CaCoNiGe2 in P42/mmc | DFT-PBEsol | E_f: -0.5 eV/atom
Sc2InTe in R-3m | DFT-PBEsol | E_f: -0.7 eV/atom
CaP4 in P21/c | DFT-r2SCAN | E_f: -0.6 eV/atom
Ti4Mn3Fe in I4/mmm, I4/mmm ordered phase, 50% dissimilar pairs | MACE-MPA-0 (machine-learned potential) | E_f: -0.3 eV/atom